DFT results

Task: estimate the TPSS result for Yb₂H₂BrCl (P4mm) (remark: doubtful: it includes the strain energy of another functional's geometry).
Answer: energy relative to the composition-weighted average of YbHCl and YbHBr in their P4/nmm forms 8.977 meV per atom